[HSE06 on r2SCAN+rVV10 geometries] free-standing (101) slab of nonpolar orthorhombic (Pbcn) Hf0.5Zr0.5O2 with 8 cation layers, indices in the a, b, c = 4.9, 5.7, 5.2 Å setting, Hf/Zr alternating plane by plane, adsorbate-free (remark: not checked against measurements; it may have no barrier to the lower form; only metastable): surface energy (mean of both faces) = 1.54 J/m2, energy relative to the bulk monoclinic (P21/c) phase = 575.8 meV per cation, magnitude of the difference between its faces' vacuum levels = 0.99 eV
[r2SCAN+rVV10] freestanding (112)-oriented tetragonal HfO2 (P42/nmc) thin film with a thickness of 8 cation layers, clean surfaces, biaxial strain ε = -1.5%, indices of the 3.6 × 3.6 × 5.2 Å bulk cell (remark: not checked against measurements; it may have no barrier to the lower form; only metastable): surface energy (mean of both faces, relative to the equally strained crystal) = 2.02 J/m2, energy relative to the bulk monoclinic (P21/c) phase without strain = 698.3 meV per cation, energy above the lowest structure found for this film = 11 meV per cation, magnitude of the difference between its faces' vacuum levels = 0.00 eV
[r2SCAN on r2SCAN+rVV10 geometries] a free-standing (001) film of 6 cation layers cut from non-polar orthorhombic (Pbcn) ZrO2, indexed on a 5.0 × 5.6 × 5.2 Å cell, with 1 H2O taken up on each face per 28 Å² cell (remark: the same calculation in r2SCAN+rVV10 missed its lab check; the Pbcn crystal isn't quite a minimum; it may have no barrier to the lower form; only metastable): surface energy (mean of both faces, relative to the crystal and free H2O at 0 K) = 0.77 J/m2